Computed values

When Tc2PdPtO8 in P-1 is calculated with SevenNet-0 (machine-learned potential), the volume is 11.3 A^3/atom. We ran rVV10 on a sheet of TiZrTaSe6 in R3 (2 layers) and found that its electronic DOS in a window of about ±0.2 eV centered on the Fermi energy is 0.478 states/eV per atom. We ran r²SCAN on the V_Bi (q = 0) defect in trigonal PdSn6Bi2 in P31m (27-atom supercell) and found that its electronic DOS in a window of about ±0.4 eV centered on the Fermi energy is 0.410 states/eV per atom. When tetragonal W3Cr2 in P4/mmm is calculated with HSE (remark: doubtful: it includes the strain energy of another functional's geometry), the ΔEf is 0.41 eV atom⁻¹.